First-principles data

formula & symmetry & functional & remark & result \\
\hline
TiNF & Pmmn & DFT (r2SCAN) & or more & m*e along the heaviest axis 50 m₀; highest hole effective mass in any crystal direction 50 m₀ \\
Cr2K2O8Pb & R-3m & r²SCAN+rVV10 & or more & m*e along the heaviest axis 50 m₀ \\
Sr3Sc2O6 & I4/mmm & r²SCAN+rVV10 & or more & m*e along the heaviest axis 50 m₀; highest hole effective mass in any crystal direction 50 m₀ \\
BrOTb & R-3m & DFT (r2SCAN) & or more & m*e along the heaviest axis 50 m₀ \\